Calculated properties

Within r2SCAN+U, ZrMn4Ag3O12 (space group Im-3, no. 204) is found to have a small-sphere absorption in water over the 400–700 nm range of 15 μm²/μm³ and a small-sphere absorption in water over the 700–1350 nm range of 12 μm²/μm³.
Within r2SCAN+rVV10, Y5Sb4Se (space group I4/mmm) is found to have a small-sphere absorption in water over the 400–700 nm range of 13 μm²/μm³ and a small-sphere absorption in water over the 700–1350 nm range of 5.4 μm²/μm³.